First-principles data

Ag4 Gd3 Ge1 (space group #140) / PBE+U / total magnetic moment per atom 2.77 μB per atom
Co4B3 (space group C2/c), at 7.5 GPa / PBEsol / total magnetic moment per atom 0.11 μB per atom
Nd1 S1 (space group #225) / PBE / total magnetic moment per atom 1.83 μB per atom
Bi1 Mn2 O6 V1 (space group #63) / PBE+U / total magnetic moment per atom 0.00 μB per atom
Al1 As1 Fe6 N2 (space group #121) / HSE06 / total magnetic moment per atom 0.62 μB per atom
Fe2PtNi (space group P2/m) / PBE / total magnetic moment per atom 1.60 μB per atom
F2 Ni1 (space group #136), lattice fixed to that of VF2 / PBEsol / total magnetic moment per atom 0.67 μB per atom
Bi1 Cr2 Na3 O6 (space group #12) / PBE+U / total magnetic moment per atom 0.50 μB per atom